Simulation summary

According to r2SCAN+rVV10, a (140)-oriented TlGeTe2 surface (space group #14) (remark: perhaps lowered by a distortion) has a surface energy of 0.28 J/m².
According to r2SCAN, a (112)-oriented titanium dioxide surface (space group #60) has a surface energy of 1.01 J/m². Experiment gives TiO2 (rutile, P42/mnm) a mean surface energy of 2.2 J/m² (surface enthalpy).
At the r2SCAN+rVV10 level, the (101) surface of Cs2TeSeS (space group Cc) shows a surface energy of 0.31 J/m².
At the r2SCAN level, a (310)-oriented Al4GaAs5 surface (space group #82) shows a surface energy of 1.01 J/m².
According to r2SCAN+rVV10, a (100)-oriented MgCs2GeTe4 surface (space group #121) has a surface energy of 0.29 J/m².
According to r2SCAN+rVV10, a (201)-oriented ullmannite-type IrSbS surface has a surface energy of 1.79 J/m².
According to r2SCAN, a (001)-oriented orthorhombic perovskite GaHoO3 surface has a surface energy of 1.60 J/m².
At the r2SCAN level, a (11-1)-oriented Sr2Ba3Ge2N6 surface (space group #15) shows a surface energy of 0.79 J/m².
At the r2SCAN level, a (110)-oriented Mn2VTa surface (space group #225) (spin polarization neglected) shows a surface energy of 3.33 J/m².
At the PBEsol level, the (10-13) surface of V2Be3Zn (space group P63/mmc) shows a surface energy of 2.81 J/m².
According to r2SCAN, a (0001)-oriented Ga4Mn12Na4K3As12Te4 surface (space group #164) has a surface energy of 0.32 J/m².
At the PBEsol level, the (10-11) surface of Y4AsSe3 (space group P63/mmc) shows a surface energy of 0.94 J/m².
According to r2SCAN, a (101)-oriented V3N surface (space group #20) has a surface energy of 2.73 J/m².
At the r2SCAN+U level, a (10-17)-oriented layered lithium cobalt oxide surface (spin polarization neglected) shows a surface energy of 1.48 J/m².
At the r2SCAN level, a (100)-oriented Al4ZnCdO8 surface (space group #216) shows a surface energy of 1.50 J/m².
At the r2SCAN level, a (100)-oriented silver diphosphide surface (space group #14) shows a surface energy of 0.38 J/m².
According to r2SCAN+rVV10, a (001)-oriented Au2SbAsTe2 surface (space group #4) has a surface energy of 0.23 J/m².
At the r2SCAN level, a (100)-oriented CaSrNaGeN3 surface (space group #15) shows a surface energy of 0.70 J/m².
At the r2SCAN level, a (100)-oriented AuCaSrSb surface (space group #129) shows a surface energy of 0.59 J/m².
According to r2SCAN+rVV10, a (151)-oriented Ag2BaP4 surface (space group #70) has a surface energy of 0.70 J/m².
According to r2SCAN+rVV10, a (22-1)-oriented Mg3TeSe2 surface (space group #9) has a surface energy of 0.69 J/m².
At the r2SCAN+rVV10 level, a (10-14)-oriented S6As4O6 surface (space group #166) shows a surface energy of 0.13 J/m².
According to PBEsol, a (201)-oriented Ni2TcNb5B6 surface (space group #8) (spin polarization neglected) has a surface energy of 3.50 J/m².
According to r2SCAN+rVV10, a (101)-oriented In2NaS3 surface (space group #71) has a surface energy of 0.42 J/m².
According to r2SCAN+rVV10, a (101)-oriented Bi2Pb12Se15 surface (space group #87) has a surface energy of 0.39 J/m².
According to r2SCAN, a (111)-oriented TcNbB3 surface (space group #63) has a surface energy of 2.49 J/m².
According to r2SCAN, a (11-20)-oriented rhenium triiodide surface (space group #166) has a surface energy of 0.01 J/m².
According to r2SCAN, the (100) surface of Sc4C3 (space group I-43d) (remark: may be polar) has a surface energy of 2.13 J/m².
According to r2SCAN, a (110)-oriented AlCa2SbO6 surface (space group #14) (remark: may be polar) has a surface energy of 1.78 J/m².
According to r2SCAN+rVV10, a (21-1)-oriented Au3Ag3Ge10P12 surface (space group #5) (remark: may be polar) has a surface energy of 1.02 J/m².
According to r2SCAN, a (102)-oriented chalcopyrite CdSiSb2 surface has a surface energy of 0.51 J/m².
According to r2SCAN, a (10-1)-oriented VNbNiO6 surface (space group #12) has a surface energy of 0.83 J/m².